Computed values

Ru (0001), bare, reaction Hf(NMe2)4 → C8H23HfN4* + H* (by C-H scission; Hf(NMe2)4 = tetrakis(dimethylamido)hafnium) at a full inhibitor layer of CF3C2H4SH (bound by CF3C2H4SH → C3H4SF3* + ½ H2; 5.7 per nm²), less one molecule per cell,, 1.57 nm² cell; r2SCAN+rVV10 (remark: not checked against measurements; an unconfirmed saddle; the reference layer relaxed to a lower form); transition-state level, with the zero of energy at the separated reactants: 1.13 eV; E_a from the adsorbed state: 1.70 eV; ΔE_TS, inhibited minus uninhibited surface, each at its best site: 4.70 eV
amorphous SiO2 with 4.1 OH per nm², carrying the product of O-H* + CoCp2 → O-Co(C5H5)* + CpH, H2 adsorbed, 1.45 nm² cell; HSE06-D3(BJ)//r2SCAN+rVV10 (remark: not checked against measurements; one patch of a glass that a learned potential made; the precursor's own reaction is doubtful; the slab has a lower form); energy change on adsorption of the intact molecule (negative if bound): 0.00 eV
Cu (111), bare, H2O adsorbed on a full inhibitor layer of (dimethylamino)dimethyl(octyl)silane (bound by SiMe2(nOct)(NMe2) → SiC12H28N* + ½ H2; 1.3 per nm²), 1.48 nm² cell, gas at 10 Pa; transition-state theory on rev-vdW-DF2//r2SCAN+rVV10 (remark: r2SCAN+rVV10 missed its lab check on layers' densities and losses); log10 θ_eq of the intact molecule at 250 °C, neglecting reactions: -7.8
clean TiN (100) facet, reaction LaCp3 → C15H14La* + H* (by C-H scission, on the surface's metal atoms; LaCp3 = tris(cyclopentadienyl)lanthanum) at a full inhibitor layer of aniline (bound by aniline → C6H6N* + ½ H2; 4.5 per nm²), less one molecule per cell,, 1.78 nm² cell; r2SCAN+rVV10; reacting C···H separation at the transition state: 1.43 Å; reacting H···Ti separation at the transition state: 2.59 Å; reacting C···Ti separation at the transition state: 2.22 Å
native oxide of tungsten, modeled as amorphous WO3 with 4.1 OH per nm², reaction O-[C6H11]* + MoO2Cl2 → O-MoOCl2(O[C6H11])* at a full inhibitor layer of 3-hexyne (bound by hexyne + H* → C6H11*; 2.7 per nm²), less one molecule per cell,, 1.46 nm² cell, gas at 10 Pa; transition-state theory on HSE06-D3(BJ)//r2SCAN+rVV10 (remark: not checked against measurements; one patch of a glass that a learned potential made; the product can fall back, so it assumes a further step that takes 1 s; with estimated vibrations); log10 of the net turnover frequency in s⁻¹ at 250 °C, neglecting competing reactions: -19.2; log10 of the net turnover frequency in s⁻¹ at 400 °C, neglecting competing reactions: -15.1; log10 of the net turnover frequency in s⁻¹ at 550 °C, neglecting competing reactions: -13.4
amorphous Si3N4 surface with 4.3 NH2 nm⁻² and 4.3 NH nm⁻², reaction N-H* + Cu(hfac)2 → N-Cu(hfac)* + Hhfac (Cu(hfac)2 = bis(hexafluoroacetylacetonato)copper), 2.33 nm² cell, gas at 10 Pa; transition-state theory on r2SCAN+rVV10 (remark: not checked against measurements; a lower, reacted state exists; its edge-sharing tetrahedra may be unusually reactive; one patch of a glass that a learned potential made; the slab has a lower form; with estimated vibrations); −k_B d ln k_des/d(1/T) of the gaseous product at 250 °C: 0.83 eV; log10(ν_des / s⁻¹) of the gaseous product at 250 °C: 17.9; log10 of the desorption rate constant of the gaseous product in s⁻¹ at 250 °C: 9.9
a-Al2O3 with a surface OH coverage of 7.2 per nm², reaction O-[C6H12BO2]* + MoCl5 → O-MoCl4* + [C6H12BO2]Cl at a full inhibitor layer of pinacolborane (bound by HBpin + H* → BC6H12O2* + H2; 2.7 per nm²), less one molecule per cell,, 1.11 nm² cell, gas at 10 Pa; transition-state theory on optB88-vdW//r2SCAN+rVV10 (remark: not checked against measurements; an unconfirmed saddle; one patch of a glass that a learned potential made; the slab has a lower form; with estimated vibrations); Arrhenius activation energy of the reaction from the adsorbed state at 400 °C: 1.05 eV; log10 of the forward rate constant from the adsorbed state (s⁻¹) at 400 °C: 6.1; decadic logarithm of the reverse reaction rate constant, k in s⁻¹, at 400 °C: 10.2; log10 of the reactive sticking coefficient at 400 °C: -2.8
(2×1)-O/Mo(110) with 1/2 ML of O at 3-fold sites, reaction Hf(NEtMe)4 → Hf(NEtMe)3* + NEtMe* (Hf(NEtMe)4 = tetrakis(ethylmethylamido)hafnium), 1.12 nm² cell; rev-vdW-DF2//r2SCAN+rVV10 (remark: not checked against measurements); E(adsorbed products) − E(separated reactants): -2.29 eV
a-HfO2 with a surface OH coverage of 6.7 per nm², reaction C6H15OSi* + H2O → C6H16OSi + OH* at a full inhibitor layer of butyl(dimethylamino)dimethylsilane (bound by SiMe2(nBu)(NMe2) + H* → SiC6H15* + C2H7N; 2.5 per nm²), 1.19 nm² cell, gas at 10 Pa; transition-state theory on HSE06-D3(BJ)//r2SCAN+rVV10 (remark: r2SCAN+rVV10 missed its lab check on layers' densities and losses; crowded by its periodic images; one patch of a glass that a learned potential made; other bonds change too); decadic logarithm of the reverse reaction rate constant, k in s⁻¹, at 250 °C: 11.6
W (110), bare, H2O adsorbed on a full inhibitor layer of CF3COOH (bound by CF3COOH → C2OF3* + O* + ½ H2; 3.4 per nm²), 1.48 nm² cell; RPBE//r2SCAN+rVV10 (remark: r2SCAN+rVV10 missed its lab check on layers' densities and losses); energy change on adsorption of the intact molecule (negative if bound): -0.18 eV
pristine C54-TiSi2(001), reaction Hf(MeCp)2Me(OMe) → Hf(MeCp)2(OMe)* + Me* (Hf(MeCp)2Me(OMe) = methoxo(methyl)bis(methylcyclopentadienyl)hafnium), 1.57 nm² cell, gas at 10 Pa; transition-state theory on r2SCAN+rVV10 (remark: this method missed its lab check on sticking probabilities; a lower, reacted state exists; the saddle may be that of another motion; the slab has a lower form; with estimated vibrations); log10 of the prefactor of the reaction from the adsorbed state in s⁻¹ at 250 °C: 12.7; log10 of the forward rate constant from the adsorbed state (s⁻¹) at 250 °C: 9.7
Cl-terminated Si0.5Ge0.5(100)-(2×1) (one Cl per dimer atom), reaction Cl* + Si3H8 → SiH3* + SiH2(SiH3)Cl, 1.22 nm² cell; HSE06-D3(BJ)//r2SCAN+rVV10 (remark: not checked against measurements; one random arrangement of the alloy); E(adsorbed products) − E(separated reactants): -0.92 eV; reaction energy from the separated reactants to the separated products: -0.67 eV; E_des of the gaseous product: 0.25 eV
amorphous MoO3 slab with a surface OH density of 4.1 per nm², modeling the native oxide on molybdenum, MoCl5 adsorbed on a full inhibitor layer of (dimethylamino)trimethylsilane (bound by SiMe3(NMe2) + H* → SiC3H9* + C2H7N; 2.7 per nm²), less one molecule per cell,, 1.46 nm² cell; transition-state theory on HSE06-D3(BJ)//r2SCAN+rVV10 (remark: not checked against measurements; one patch of a glass that a learned potential made; with estimated vibrations); Arrhenius activation energy of molecular desorption at 400 °C: 1.11 eV; log10 of the molecular desorption rate constant in s⁻¹ at 250 °C: 6.6; log10 of the molecular desorption rate constant in s⁻¹ at 400 °C: 9.0; log10 of the molecular desorption rate constant in s⁻¹ at 550 °C: 10.5
bare Cu(111) as against amorphous SiO2 with 4.1 × 10¹⁴ OH/cm², initial uptake of bis(N,N'-diisopropylacetamidinato)manganese with no inhibitor, precursor at 10 Pa; transition-state theory on r2SCAN+rVV10 (no better than guessing on published processes) (remark: this method missed its lab check on sticking probabilities; first steps on ideal surfaces, not a film's selectivity; one patch of a glass that a learned potential made; the slab has a lower form; this approach missed its lab check on selectivity; uptake on Cu(111) may be too high; uptake on SiO2 may be too high); log10[uptake rate on Cu(111) / uptake rate on SiO2] at 150 °C: 0.0; log10[uptake rate on Cu(111) / uptake rate on SiO2] at 250 °C: 0.0; log10[uptake rate on Cu(111) / uptake rate on SiO2] at 350 °C: 0.0
OH-terminated wz-CoO(0001), 5.7 bridge-bonded OH per nm², a model for cobalt's native oxide, HfCl4 adsorbed on a full inhibitor layer of 3-hexyne (bound by hexyne + H* → C6H11*; 2.8 per nm²), less one molecule per cell,, 1.40 nm² cell; r2SCAN+rVV10 (remark: not checked against measurements; includes a rearrangement of the surface); energy change on adsorption of the intact molecule (negative if bound): -3.07 eV
clean WC(0001) (W-terminated), bis(cyclopentadienyl)ruthenium adsorbed, 0.88 nm² cell, gas at 10 Pa; transition-state theory on rev-vdW-DF2//r2SCAN+rVV10 (remark: not checked against measurements; a lower, reacted state exists; the adsorbed molecule has a nearly broken bond); log10 θ_eq of the intact molecule at 250 °C, neglecting reactions: 0.0
(NH2 + H)/Si(100)-(2×1) (1 NH2 and 1 H per dimer, all NH2 on the same side of the row), reaction Si-H* + Ru(dmbd)(CO)3 → Si-Ru(CO)3(dmbd·H)* (Ru(dmbd)(CO)3 = tricarbonyl(2,3-dimethylbutadiene)ruthenium), 1.18 nm² cell, gas at 10 Pa; transition-state theory on optB88-vdW//r2SCAN+rVV10 (remark: r2SCAN+rVV10 missed its lab check on sticking probabilities; the saddle may be that of another motion; with estimated vibrations); log10 of the forward rate constant from the adsorbed state (s⁻¹) at 250 °C: -2.3
Co (0001), bare, H2 adsorbed on a full inhibitor layer of acetylacetone (enol) (bound by Hacac → C5H7O2* + ½ H2; 2.7 per nm²), 1.47 nm² cell, gas at 10 Pa; transition-state theory on r2SCAN+rVV10 (remark: this method missed its lab check on layers' densities and losses); log10 θ_eq of the intact molecule at 250 °C, neglecting reactions: -8.0
Ir (111), bare, reaction MoCl5 → MoCl4* + Cl* at a full inhibitor layer of aniline (bound by aniline → aniline*; 1.3 per nm²), less one molecule per cell,, 1.59 nm² cell; r2SCAN+rVV10 (remark: not checked against measurements); transition-state level, with the zero of energy at the separated reactants: -4.06 eV; E_a from the adsorbed state: 0.31 eV; ΔE_TS, inhibited minus uninhibited surface, each at its best site: -0.04 eV; E(adsorbed products) − E(separated reactants): -4.36 eV
hydroxylated monoclinic ZrO2(-111) facet bearing 4.5 bridging OH groups per square nanometer, reaction Ru(acac)2(CO)2 → Ru(acac)2(CO)* + CO (Ru(acac)2(CO)2 = bis(acetylacetonato)dicarbonylruthenium), 1.33 nm² cell; r2SCAN+rVV10; d(Ru–O) of the new bond in the product: 2.11 Å
pristine cubic TaN(100), distorted, reaction Ru(EtCp)(NC4H4) → Ru(NC4H4)* + EtCp* (Ru(EtCp)(NC4H4) = (ethylcyclopentadienyl)(pyrrolyl)ruthenium), 1.54 nm² cell, gas at 10 Pa; transition-state theory on r2SCAN+rVV10 (remark: this method missed its lab check on sticking probabilities; a higher saddle may lie on the way; a structure isn't fully relaxed; crowded by its periodic images; its electronic state is in doubt; the adsorbed molecule has a nearly broken bond; the ideal slab's distortion is peculiar to this cell; the product can fall back, so it assumes a further step that takes 1 s; with estimated vibrations); log10 of the net turnover frequency in s⁻¹ at 150 °C, neglecting competing reactions: -6.3; log10 of the net turnover frequency in s⁻¹ at 250 °C, neglecting competing reactions: -5.1; log10 of the net turnover frequency in s⁻¹ at 350 °C, neglecting competing reactions: -4.3; log10 of the net turnover frequency in s⁻¹ at 450 °C, neglecting competing reactions: -3.7
disordered RuO2 layer on Ru(0001), with 3.8 OH per nm² (a model of ruthenium's native oxide), reaction Ru(tmm)(CO)3 → Ru(tmm)(CO)2* + CO (Ru(tmm)(CO)3 = tricarbonyl(trimethylenemethane)ruthenium) at a full inhibitor layer of pyridine (bound by pyridine → pyridine*; 1.9 per nm²), less one molecule per cell,, 1.57 nm² cell, gas at 10 Pa; transition-state theory on rev-vdW-DF2//r2SCAN+rVV10 (remark: not checked against measurements; from a constrained structure, not a true saddle; its electronic state is in doubt; one patch of a glass that a learned potential made; the products lie above the transition state; with estimated vibrations); log10 of the reactive sticking coefficient at 250 °C: -8.2
clean TiC (100) facet, tetrakis(ethylmethylamido)hafnium adsorbed, 1.21 nm² cell; r2SCAN+rVV10 (remark: not checked against measurements; crowded by its periodic images); energy change on adsorption of the intact molecule (negative if bound): -2.44 eV
Cu2O(100) with 5.6 bridging OH per nm² (a model of copper's native oxide), bis(ethylcyclopentadienyl)ruthenium adsorbed on a full inhibitor layer of 3-hexyne (bound by hexyne + H* → C6H11*; 2.8 per nm²), less one molecule per cell,, 1.43 nm² cell, gas at 10 Pa; transition-state theory on optB88-vdW//r2SCAN+rVV10 (remark: not checked against measurements; with estimated vibrations); log10 θ_eq of the intact molecule at 250 °C, neglecting reactions: -2.5